| compound | space group | system | method | remark | result |
|---|---|---|---|---|---|
| (2×2)-O_fcc/Ir(111) at θ_O = 0.25 | - | surface Ir atom (bonded to 9 Ir, and to Cl of the adsorbate; 1.2 Å below the adsorbate-free surface's top heavy atom) beside intact adsorbed HCl, coverage 0.98 per nm² | r2SCAN on r2SCAN+rVV10 geometries | at best metastable, as a reacted form is lower | Bader charge on Ir in the ground state 0.03 e; Bader charge on Ir in the core-hole state, including the charge of the hole -0.13 e |
| iridium interstitial in amorphous Al2O3 | - | charge 0, mean over cells | DFT (r2SCAN) | a learned potential made the glass | Bader charge on the iridium (Ir) atom before migration -0.30 e; total magnetic moment in the initial state of migration 1 μB; closest-atom distance from Ir at the starting site for migration 2.01 Å; strain energy of the glass in the initial state of migration 3.11 eV |
| one Ir atom on free-standing monolayer 1H-TaS2 with one S vacancy in the upper face | - | where it lands from above | rev-vdW-DF2 | - | electrons lost by Ir according to Bader charge analysis -0.73 e; m_Hirshfeld(Ir) 0.00 μB; total spin magnetic moment 0 μB; nearest-neighbour Ir–Ta distance 2.48 Å |
| Ir adatom on free-standing h-BN monolayer with one 90°-rotated bond (Stone-Wales defect) | - | where it lands from above | r2SCAN+rVV10 | the atom heals the defect | electrons lost by Ir according to Bader charge analysis -0.74 e; m_Hirshfeld(Ir) 0.93 μB; total spin magnetic moment 1 μB; nearest-neighbour Ir–B distance 1.94 Å |
| iridium interstitial in amorphous Ta4N5 | - | relaxed from the largest voids, mean over sites | DFT (r2SCAN) | a learned potential made the glass | atoms-in-molecules (AIM) charge on Ir at the saddle of the easiest diffusion jump -0.48 e; Bader atomic volume of Ir at the saddle point of the lowest-barrier jump 20.4 Å^3; magnetic moment on Ir at the transition state for the lowest-energy-barrier hop 0.0 μB; nearest-neighbor distance of Ir at the saddle point of the lowest-barrier hop 2.12 Å |
| one Ir atom on a perfect, vacancy-free 1T-HfSe2 ML sheet (freestanding) | - | where it lands | r2SCAN+rVV10 | - | electrons lost by Ir according to Bader charge analysis -0.48 e; m_Hirshfeld(Ir) 0.41 μB; total spin magnetic moment 1 μB; nearest-neighbour Ir–Se distance 2.37 Å; nearest-neighbour Ir–Hf distance 2.71 Å |
| Ir on Ta's site in amorphous Ir45Ta55 | - | mean over sites | DFT (r2SCAN) | a learned potential made the glass | electrons lost by Ir according to Bader charge analysis -1.20 e; volume assigned to iridium by Bader partitioning of the charge density 18.6 Å^3; magnetic moment on Ir 0.0 μB; dNN of Ir 2.62 Å |
| Cu | Fm-3m | Ir migration by the vacancy mechanism, on Cu's site, paired with a vacancy of Cu | DFT (r2SCAN) | - | Bader charge on Ir in the most stable configuration -0.68 e; local magnetic moment on Ir in the most stable configuration 0.0 μB; relaxation volume in the lowest-energy state 0.3 Å^3; closest Ir-Cu contact in the lowest-energy structure 2.55 Å |